First-principles data

Crystal & Theory & Remark & Segregation energy from the energetically most favorable site in bulk rhodium (negative if exothermic) [eV] \\
\hline
H diffusion along the Σ7(321)[$\bar{1}$11] STGB in fcc Rh & RPBE & the same calculation in r2SCAN missed its lab check & -0.21 \\